Calculated properties

Compound & Case & Functional & Remark & Electronic energy of the post-reactive complex measured from the reactants at infinite separation [kJ mol⁻¹] \\
\hline
Si–Ge oxidation by H2O2(aq) in SiGe modeled as the SiH(GeH3)(OH)-GeH3 cluster & reactants plus 3 explicit H2O, etchant conc. 1 M, multistep oxidative route & ωB97M-V/SMD//B3LYP-D4 & this method missed its lab check & -500.8 \\
the aqueous cleavage of the Si-B bond of Si(OH)3-BH3⁻ (a cluster model of boron-doped silicon) by water & 3 further explicit waters, in pure water, direct path with no adduct & ωB97M-V/SMD//B3LYP-D4 & this method missed its lab check & -137.4 \\
aqueous cleavage of the Si-O bond of Si(OPO(OH)2)(OSiH3)2-OSiH3 (a cluster model of SiO2) by acid hydrolysis with H3O⁺ & associative attack at 1 molar etchant, with 3 more water molecules included explicitly & ωB97M-V/SMD//B3LYP-D4 & this method missed its lab check; probably too high, as the hydronium must stay beside the bond & -40.4 \\
H3PO4-assisted hydrolysis of the Si–N bond in the silicon oxynitride cluster model Si(NHSiH3)(OSiH3)(OH)-NHSiH3 in aqueous solution & associative attack at 1 molar etchant, with 3 more water molecules included explicitly & ωB97M-V/SMD//B3LYP-D4 & this method missed its lab check & -99.2 \\